First-principles data

Pd13Sn2 in P-1, No. 2, neutral Pd on the Sn site, 30-atom supercell, Pd-rich conditions by HSE06 (remark: doubtful: it includes the strain energy of another functional's geometry) → formation energy E_f -0.05 eV
PtCu2, (001)-cut slab, thickness t ≈ 11 Å by r2SCAN → vacuum work function 5.27 eV
Ni2SeTe2 in P-1, No. 2 by PET-OMat-S (machine-learned potential) (remark: without LO-TO splitting) → ω_max(Γ) 234 cm-1
NiCu3Al3 in R3m, No. 160, (11-20) slab, 4.0-Å-thick slab by HSEsol → vacuum work function 4.49 eV
CaAu2Zn5 in Immm, No. 71, (010) slab, 11.1-Å-thick slab by vdW-DF-C09 → density of electronic states g(E) within roughly 0.2 eV on either side of the Fermi level 0.391 states/eV per atom
MgMnSi in P4/nmm by LDA → density of electronic states g(E) within roughly 0.2 eV on either side of the Fermi level 0.552 states/eV per atom, DOS spin polarization near EF 2.16 %, highest spin magnetic moment among all atomic sites 1.644 μB
HfNbCoSi2 in C2/m, No. 12 by PBEsol → incompressibility 197 GPa
Ti5Te in Cmmm, No. 65, (100) slab, 6.0-Å-thick slab by PBEsol → calculated E_gap 0.00 eV
PtGaGe in F-43m, No. 216, (110) slab, 8.4-Å-thick slab by HSE06 → vacuum work function 4.83 eV
VPt3Se5Te3 in P3m1, No. 156 by HSE06+D3(BJ) → highest spin magnetic moment among all atomic sites 2.115 μB
LiNa2F4 in Fd-3m by AM05 → density of electronic states g(E) within roughly 0.4 eV on either side of the Fermi level 1.938 states/eV per atom
nickel monoboride in Cmcm, No. 63, Sn-for-Ni substitution, 1 out of 12 by LDA (remark: doubtful: it includes the strain energy of another functional's geometry) → substitution energy 5.48 eV
Y3Sc2InN6 in P-3m1, neutral Sc-on-Y antisite (site 1 of 2), 36-atom cell, from the pure elements by SOGGA (remark: doubtful: it includes the strain energy of another functional's geometry) → formation energy E_f -0.10 eV
CaIrNiP2 in I-4m2, No. 119, (100) slab, 7.9-Å-thick slab by PET-OMat-S (machine-learned potential) → γ_surf 0.87 J/m²
PdSi3P4 in I-42m, No. 121, neutral P vacancy, 32-atom supercell, elemental reference states by LDA (remark: doubtful: it includes the strain energy of another functional's geometry) → formation energy E_f 1.61 eV
ZrTi2Pt9 in P4/mmm, No. 123, Hf-for-Ti substitution, 1 out of 4 by r2SCAN → substitution energy -0.87 eV
famatinite-type Cu3AsSe4, Pd-for-As substitution, 1 out of 4 by OFR2 (remark: doubtful: it includes the strain energy of another functional's geometry) → substitution energy -0.01 eV
Hf5TiC3N3 in P3m1, No. 156, neutral N vacancy (site 3 of 3), 36-atom supercell, elemental reference states by mBEEF (remark: doubtful: it includes the strain energy of another functional's geometry) → formation energy E_f 3.37 eV
Rb2AuCuTe2, (100)-cut slab, thickness ≈ 8 Å, indices referred to the ordered cell, Cs substituted for the outermost Rb by PBEsol (remark: doubtful) → vertical height h between the lowest and highest atoms 4.606 Å
CdB2GeO6 in R-3, No. 148, Be-for-B substitution, 1 out of 8 by vdW-DF-cx → total spin moment per cell 1 μB, highest spin magnetic moment among all atomic sites 0.160 μB
CaAg2Ge2 in I4/mmm, No. 139, neutral Ge on the Ag site, 25-atom supercell, elemental reference states by PBEsol → formation energy E_f 0.28 eV
CoRhF6 in R-3, No. 148, (11-20) slab, 7.4-Å-thick slab by HISS → magnetic moment 0.50 μB per atom
HfFe4Ge6 in I-42m, No. 121 by PET-OMat-S (machine-learned potential) → C44 102.7 GPa, VRH Poisson's ratio 0.261, polycrystalline longitudinal elastic wave velocity vl 5.568 km/s, S-wave velocity of the polycrystalline material 3.165 km/s, Debye temperature (elastic) 425.2 K
TaNbN2 in P321, F substituting for N (next to 2 Nb and 3 Ta), 1 in 18 by r2SCAN → density of electronic states g(E) within roughly 0.4 eV on either side of the Fermi level 0.239 states/eV per atom